First-principles data

PBEsol energies in the five-frequency model run on dilute Ga in Ag (415 °C, −1.2 GPa) (remark: positive pressure is hydrostatic tension) finished: activation energy of diffusion of the solute = 1.68 eV
PBEsol energies in the five-frequency model run on Sb in Cu at 250 °C and +1 GPa (remark: positive pressure is hydrostatic tension) finished: activation energy of diffusion of the solute = 1.67 eV